Compound; Method; Remark; Distance to the nearest Co atom (at its lowest site) [Å]; Height above the clean surface's outermost atom (at its lowest site) [Å]; Bader charge (at its lowest site) [e]; Magnitude of its Hirshfeld spin moment (at its lowest site) [μB]
single Cu adatom on Co(0001) with W in a quarter of its top layer; RPBE; the added element's arrangement is assumed; 2.42; 1.92; 0.05; 0.08